Formula & System & Method & Remark & Thermochemical threshold at 0 K [eV] \\
\hline
the gas-phase dissociative electron attachment e⁻ + SbMe2(OiPr) → SbMe2⁻ + OiPr & - & B2GP-PLYP-D3(BJ)//ωB97X-D3(BJ) & not checked against measurements & 2.28 \\
gas-phase dissociative electron attachment e⁻ + BMe2(tBu) → BMe2⁻ + tBu & - & r²SCAN-D4//ωB97X-D3(BJ) & not checked against measurements & 3.68 \\
gas-phase dissociative ionization e⁻ + MnCp(CO)2(CNMe) → MnCp(CO)(CNMe) + CO⁺ + 2 e⁻ & CNMe: methyl isocyanide & ωB97M-V//ωB97X-D3(BJ) & the double hybrid and the other functionals disagree; a ground state's spin is unsure & 15.90 \\
gas-phase ion-pair formation e⁻ + LaCp2H → LaCpH⁺ + Cp⁻ + e⁻ & - & ωB97M-V//ωB97X-D3(BJ) & not checked against measurements & 7.57 \\
the gas-phase dissociative electron attachment e⁻ + C2F5CH=CH2 → CF3CF2CHCH⁻ + H & parent molecule: 3,3,4,4,4-pentafluoro-1-butene & CCSD(T)//ωB97X-D3(BJ) & not checked against measurements & 3.03 \\
gas-phase dissociative ionization e⁻ + CoCp(NCMe) → CoCp⁺ + MeCN + 2 e⁻ & NCMe: acetonitrile & r²SCAN-D4//ωB97X-D3(BJ) & not checked against measurements; a ground state's spin is unsure & 8.70 \\
gas-phase dissociative ionization e⁻ + MnCp(CO)(NCMe) → Mn(CO)(NCMe)⁺ (rearranged) + Cp + 2 e⁻ & NCMe: acetonitrile & ωB97M-V//ωB97X-D3(BJ) & not checked against measurements; a ground state's spin is unsure & 8.38 \\
gas-phase ion-pair formation e⁻ + TaCl4(hfac) → TaCl4⁺ + hfac⁻ + e⁻ & hfac: hexafluoroacetylacetonato & r²SCAN-D4//ωB97X-D3(BJ) & not checked against measurements & 7.31 \\
gas-phase dissociative ionization e⁻ + Mo(CO)(PMe3) → Mo(CO)⁺ + PMe3 + 2 e⁻ & - & CCSD(T)//ωB97X-D3(BJ) & not checked against measurements; a large triples correction & 8.02 \\
the gas-phase dissociative ionization e⁻ + Cu(acac)(py) → Cu(py) + acac⁺ (rearranged) + 2 e⁻ & acac: acetylacetonato, py: pyridine & r²SCAN-D4//ωB97X-D3(BJ) & not checked against measurements & 12.58 \\
gas-phase dissociative electron attachment e⁻ + AcOtBu → (CH3)3COCO⁻ + CH3 & parent molecule: tert-butyl acetate & CCSD(T)//ωB97X-D3(BJ) & not checked against measurements & 2.55 \\
gas-phase dissociative electron attachment e⁻ + BMe2(hfac) → BMe(hfac) + CH3⁻ & hfac: hexafluoroacetylacetonato & PBE0-D3(BJ)//ωB97X-D3(BJ) & not checked against measurements & 1.64 \\
gas-phase ion-pair formation e⁻ + WCp(CO) → WCp⁻ + CO⁺ + e⁻ & - & CCSD(T)//ωB97X-D3(BJ) & not checked against measurements; a ground state's spin is unsure & 15.17 \\
loss of Cl⁻ from MoCl6 on gas-phase electron attachment to leave neutral MoCl5 & - & CCSD(T)//ωB97X-D3(BJ) & not checked against measurements; some of this molecule's thresholds have a large triples correction & -2.25 \\
the gas-phase ion-pair formation e⁻ + MgH(NEt2) → Mg(NEt2)⁺ (rearranged) + H⁻ + e⁻ & - & PBE0-D3(BJ)//ωB97X-D3(BJ) & not checked against measurements & 8.88 \\
gas-phase dissociative ionization e⁻ + WCl4(OiPr)2 → WCl4(OiPr) + OiPr⁺ (rearranged) + 2 e⁻ & - & B2GP-PLYP-D3(BJ)//ωB97X-D3(BJ) & not checked against measurements & 8.94 \\
gas-phase ion-pair formation e⁻ + AsH(NEtMe)2 → AsH(NEtMe)⁻ + NEtMe⁺ (rearranged) + e⁻ & - & r²SCAN-D4//ωB97X-D3(BJ) & not checked against measurements & 6.49 \\
gas-phase dissociative ionization e⁻ + MgH(NMe2) → MgH + NMe2⁺ (rearranged) + 2 e⁻ & - & B2GP-PLYP-D3(BJ)//ωB97X-D3(BJ) & not checked against measurements & 8.66 \\
gas-phase ion-pair formation e⁻ + GaF3(SMe2) → GaF2(SMe2)⁺ + F⁻ + e⁻ & - & CCSD(T)//ωB97X-D3(BJ) & not checked against measurements & 9.13 \\
gas-phase dissociative electron attachment e⁻ + Y(vinyl)3 → Y(vinyl)2 + C2H3⁻ & - & ωB97M-V//ωB97X-D3(BJ) & not checked against measurements & 2.89 \\
gas-phase dissociative ionization e⁻ + V(NMe2)4 → V(NMe2)3 + NMe2⁺ (rearranged) + 2 e⁻ & - & ωB97M-V//ωB97X-D3(BJ) & not checked against measurements & 8.64 \\
gas-phase ion-pair formation e⁻ + B(NMe2) → B⁻ + NMe2⁺ (rearranged) + e⁻ & - & CCSD(T)//ωB97X-D3(BJ) & not checked against measurements & 10.61 \\
the gas-phase dissociative electron attachment e⁻ + AgCl(PMe3) → Ag(PMe3) + Cl⁻ & - & CCSD(T)//ωB97X-D3(BJ) & not checked against measurements & 1.01 \\
gas-phase dissociative ionization e⁻ + ScH(tBu)2 → Sc(tBu)2 + H⁺ + 2 e⁻ & - & B2GP-PLYP-D3(BJ)//ωB97X-D3(BJ) & not checked against measurements & 16.77 \\
gas-phase dissociative electron attachment e⁻ + GaCl2(iPr-amd) → GaCl(iPr-amd) + Cl⁻ & iPr-amd: N,N'-diisopropylacetamidinato & B2GP-PLYP-D3(BJ)//ωB97X-D3(BJ) & not checked against measurements & 1.06 \\
gas-phase dissociative electron attachment e⁻ + ScH(tBu)2 → ScH(tBu)⁻ + tBu & - & ωB97M-V//ωB97X-D3(BJ) & not checked against measurements; spin-contaminated & 1.97 \\
gas-phase dissociative electron attachment e⁻ + YCl2(NMe2) → YCl(NMe2)⁻ + Cl & - & r²SCAN-D4//ωB97X-D3(BJ) & not checked against measurements & 4.56 \\
gas-phase dissociative ionization e⁻ + W(CO)5(thf) → W(CO)5 + THF⁺ + 2 e⁻ & thf: tetrahydrofuran & r²SCAN-D4//ωB97X-D3(BJ) & not checked against measurements & 10.23 \\
gas-phase dissociative electron attachment e⁻ + RhCp(vtms) → Rh(vtms) + Cp⁻ & vtms: vinyltrimethylsilane & PBE0-D3(BJ)//ωB97X-D3(BJ) & not checked against measurements & 1.77 \\
gas-phase dissociative electron attachment e⁻ + Mg(OH)(Me-amd) → Mg(Me-amd) + OH⁻ & Me-amd: N,N'-dimethylacetamidinato & B2GP-PLYP-D3(BJ)//ωB97X-D3(BJ) & not checked against measurements & 3.16 \\
gas-phase ion-pair formation e⁻ + Sc(NHMe)3 → Sc(NHMe)2⁺ + NHMe⁻ + e⁻ & - & PBE0-D3(BJ)//ωB97X-D3(BJ) & not checked against measurements & 9.05 \\
the gas-phase dissociative ionization e⁻ + PMe2(SiMe3) → PMe(SiMe3)⁺ (rearranged) + CH3 + 2 e⁻ & - & CCSD(T)//ωB97X-D3(BJ) & not checked against measurements & 10.10 \\